According to r2SCAN, the (01-1) face of ordered In0.0625Ga1.9375O3 (P1, #1) has an E_surf of 1.43 J m⁻².
At the r2SCAN+rVV10 level, the (10-11) face of Hf3O (R-3c, #167) shows an E_surf of 2.51 J m⁻².
At the r2SCAN level, PuPd8 (I4/mmm, #139) shows an E_f of -0.38 eV atom⁻¹.
At the r2SCAN level, LaRuSi3 (I4mm, #107) shows an average volume per atom of 18.1 Å^3/atom.
At the r2SCAN level, Cs2Cd2O3 (P2_1/c, #14) shows an average volume per atom of 20.7 Å^3/atom.
According to r2SCAN, the (011) face of Zr3BN (Cmcm, #63) has an E_surf of 1.97 J m⁻².
According to HSE06, HoSc(BO3)2 (R-3, #148) has an average volume per atom of 10.8 Å^3/atom.
According to r2SCAN, the (21-30) surface of GdCd3 (P63/mmc) has an E_vac − EF of 4.00 eV.
According to r2SCAN, WRu6Al5 (Cmmm, #65) has a magnetic moment of 0.00 μB/atom.
At the HSE06 level, Ba3PtO4 (I4/mmm, #139) shows a computed band gap of 3.07 eV.
At the r2SCAN level, ZnO shows a computed Eg^dir of 1.23 eV. In experiments on ZnO (P63mc), the band gap is 3.44 eV (0 K, direct).
According to r2SCAN, Zr2TcTl (P4/mmm, #123) has an E_f of -0.32 eV atom⁻¹.